Simulation summary

compound	space group	system	theory	remark	result
HF-induced Hf–N bond rupture in the oxidized hafnium nitride surface model HfF3-NH2 under aqueous conditions	-	3 further explicit waters, etchant at 1 mol/L, a path on which the metal first binds the new group	LC-ωPBE-D3(BJ)/SMD//B3LYP-D4	this method missed its lab check; the metal has fewer neighbors than in many solids, so may react far more easily than its film; the metal may hold too few waters; ωB97M-V's barriers on metals are below measured ones	activation free energy at 25 °C (largest rise from the reactants or any earlier minimum) 52.4 kJ mol⁻¹; base-10 logarithm of the per-bond Eyring rate in s⁻¹ at 25 °C and an etchant concentration of 1 mol L⁻¹ 3.6
HfZrO4	Pc, monoclinic	Si_Hf–Ta_Hf center, polar orthorhombic phase, Hf and Zr in alternate (001) planes, charge +1, C1 symmetry	PBEsol at r2SCAN's lattice	-	average distance between the defect Si atom and 4 neighboring O atoms 1.688 Å